Simulation summary

formula & space group & functional & compression modulus [GPa] \\
\hline
LiIrBiAsO6 & R3 & GGA-PBEsol & 94 \\
hexagonal Zr$_{3}$Ti$_{3}$Ge$_{2}$P & P-62m & PET-OMat-S (machine-learned potential) & 133 \\